HSE run on LiAlS2 (P41212) finished: calculated minimum direct band gap = 4.99 eV, crystal density = 1.98 g/cm³, decomposition energy ΔE_d (compound minus competing phases) = 29 meV per atom
r²SCAN+rVV10 run on orthorhombic Ba2HgAs2 (Cmc2_1, #36) finished: heat of formation = -1.1 eV atom⁻¹
r²SCAN run on orthorhombic Mg2CdWN4 (Pmn2_1, #31) finished: cell volume per atom = 14 Å^3/atom
r²SCAN run on orthorhombic CaCoGe (Pnma, #62) finished: FM stabilisation energy against the most favourable competing order = -83 meV per magnetic atom